DFT results

Formula  Symmetry  System  Method  Remark  Axial ⁹¹Zr hyperfine coupling b (A∥ = a + 2b) [MHz]
monoclinic zirconium dioxide  -  (F(O)–Ti(Zr)) defect complex, charge 0, spin 1/2, on the O site with 3 Zr at a mean 2.09 Å, about C1 symmetry, nucleus: Zr with 7 O at 2.07 to 2.26 Å, 3.41 Å from the atom with the most spin  r2SCAN on HSE06 geometries  hardly checked against measurements for such a metal; the isotropic part lacks core polarization; in a test radical the isotropic part was over 25% off the all-electron value  0.26
ordered Hf0.5Zr0.5O2  Pc, monoclinic  (Sr(Hf)–V(O)) defect complex, polar orthorhombic phase, Hf and Zr in alternate (001) planes, charge -1, spin 1/2, on the O site with 2 Hf and 1 Zr at a mean 2.11 Å, about C1 symmetry, nucleus: Zr with 7 O at 2.04 to 2.27 Å, 3.53 Å from the atom with the most spin  PBEsol on HSE06 geometries  the isotropic part lacks core polarization  -0.68